Calculated properties

At the DLPNO-CCSD(T)/CBS//B3LYP-D4 plus ωB97M-V/SMD solvation level, the aqueous-phase reaction between HCl and SiF(NHSiH3)3 forming SiFCl(NHSiH3)2 and SiH3(NH2) (pure water as a continuum only, non-dissociated solutes at 1 mol/L) (remark: checked against only a few measurements) shows a free-energy change ΔG from reactants to products at 25 °C of -23.1 kJ mol⁻¹.